Within r2SCAN, MgZrRh2 (space group P4/mmm) is found to have a wavelength at the reflectance minimum of 390 nm and a reflectance R(λ_dip) of 44 %.

Within r2SCAN, PtZn5 (space group Cmmm) is found to have a mean Pt Bader volume of 20.2 Å^3 and a mean Zn Bader volume of 12.7 Å^3.